Q: What does r2SCAN+rVV10 with HSE06 band edges give for Cmcm Ta3N5(001) on R-3m GeSb2Te4(0001)?
A: The valence-band offset (Ta3N5 minus GeSb2Te4) is -0.42 eV.

Q: What does r2SCAN+rVV10 with HSE06 band edges give for I-42d MgGeAs2(101) on I-42d AgInS2(101), fit 2 (remark: this method missed its lab check)?
A: The valence-band offset (MgGeAs2 minus AgInS2) is 0.68 eV and the conduction-band offset (MgGeAs2 minus AgInS2) is 0.74 eV.

Q: What does r2SCAN+rVV10 with HSE06 band edges give for a Sr2Nb2O7(010)/ZnSiAs2(110) junction?
A: The valence-band offset (Sr2Nb2O7 minus ZnSiAs2) is -3.69 eV and the conduction-band offset (Sr2Nb2O7 minus ZnSiAs2) is -1.34 eV.

Task: estimate the r2SCAN+rVV10 with HSE06 band edges result for a CoF2(100)/AlTaO4(010) junction.
Answer: valence-band offset (CoF2 minus AlTaO4) 0.20 eV and conduction-band offset (CoF2 minus AlTaO4) 0.18 eV